Calculated properties

We ran r2SCAN+rVV10 on the etch step (*O)2SiF2 + HF(g) + NH3(g) → (*O)SiF3 + *OH + NH3(g) (HF breaking the Si-O back bond, with NH3 as the proton's relay) on α-quartz SiO₂(0001) with 9.7 × 10¹⁴ F atoms/cm² (lateral cell size: 1.44 nm²) (remark: this method missed its lab check on barriers; a barrierless path may exist; a higher saddle may lie on the way; the saddle covers only a later part of the step) and found that its activation energy relative to the start of the reaction path is 0.23 eV and its energy of the transition state with respect to the infinitely separated reactants is -0.81 eV.
We ran RPBE//r2SCAN+rVV10 on the etch step Br2(g) → Br (on a further Ge and a further Ge) + Br (on a further H), with the surface's Ge-Ge and Ge-H parted, which frees HBr (the first reaction of Br2 near the Ge-Ge back bond of (*Ge)GeBr3; once the site has reacted with 2 HBr) on Ge(111) capped by a monolayer of H, one on each topmost Ge (in-plane supercell area: 1.25 nm2) (remark: r2SCAN+rVV10 missed its lab check on barriers; a lower path may exist; another bond may react more easily; the saddle may be that of another motion) and found that its intrinsic activation energy (relative to the adsorbed reactant) is 1.13 eV, its E_TS − E_separated reactants is 1.25 eV, its E_b,rev is 0.42 eV and its largest cumulative energy rise between any state and a later one on the reaction pathway is 1.25 eV.
When the reaction GeH3* → GeH2* + H* (decomposition of an adsorbed fragment; the group's H moves to a surface Si atom that is two bonds from its site, and its Ge atom bonds to a surface Si atom that is bonded to its site) at two neighbouring rebonded atoms at a step's foot (Si-GeH3 and Si-H) on stepped Si(001)-(2×1) (rebonded SB steps, otherwise clean) (4.73 nm² simulation cell) is calculated with HSE06-D3(BJ)//r2SCAN+rVV10 (remark: r2SCAN+rVV10 missed its lab check on barriers; a bare dimer is flat rather than buckled in some state; a spin crossing wasn't calculated; its electronic state is in doubt; the steps were kept buckled, though a level form with spins is lower in some methods), the E_a is 0.66 eV and the energy barrier of the reverse step is 1.48 eV.
We ran RPBE//r2SCAN+rVV10 on the etch step (*N)3Si(OH) + H2O(g) → (*N)2Si(OH)2 + *NH (H2O breaking the Si-N back bond, with a neighbouring group of the surface as the proton's relay) on amorphous Si3N4 with 4.3 NH2 and 4.3 NH per nm² (at the Si that starts bonded to O at 1.65, N at 1.73, N at 1.78 and N at 1.79 Å, whose 1.73 Å bond breaks, 1.16 nm² cell) (remark: r2SCAN+rVV10 missed its lab check on barriers; a lower path may exist; its edge-sharing tetrahedra may be unusually reactive; one patch of a glass that a learned potential made; one site of one small amorphous model; the surface is metastable, as it has a lower form) and found that its energy barrier from the adsorbed reactants to the transition state is 2.10 eV, its energy of the transition state with respect to the infinitely separated reactants is 1.77 eV and its E_a (reverse) is 1.46 eV.